DFT results

Compound & Space group & System & Method & Remark & Highest zone-center phonon frequency [cm⁻¹] \\
\hline
Cu2CaSiS4 & I-42m, tetragonal & - & PBEsol+U+D4 & without LO-TO splitting & 530 \\
YAgS2 & I4_1/amd, tetragonal & - & r²SCAN+D3(BJ) & without LO-TO splitting & 299 \\
Ni2FeMn3 & P4/mmm, tetragonal & under biaxial strain of -1.5% in the (110) plane & r2SCAN & without LO-TO splitting & 321 \\
Ba2Cu2ZnO2Se2 & I4/mmm & - & PBEsol & without LO-TO splitting & 420 \\
La3ScS & Pm-3m & - & HSE06 & without LO-TO splitting & 329 \\
LiFeF6 & P312 & - & PBEsol & without LO-TO splitting & 665 \\
Mg2BN2Cl & C2/c, monoclinic & - & MACE-MPA-0 (machine-learned potential) & without LO-TO splitting & 1689 \\
Zr4PdAg & Cmmm & - & PBEsol & without LO-TO splitting & 218 \\
PdLa3Ba & Pm-3m, cubic & - & PBEsol & without LO-TO splitting & 143 \\
ordered Cd0.5Zn0.5Te & Pmm2, orthorhombic & - & MACE-MPA-0 (machine-learned potential) & without LO-TO splitting & 173 \\
In2S & Cmcm, orthorhombic & - & PBEsol & without LO-TO splitting & 159 \\
H & P6_3/mmc, hexagonal & at a pressure of 4 GPa & rVV10 & without LO-TO splitting & 4407 \\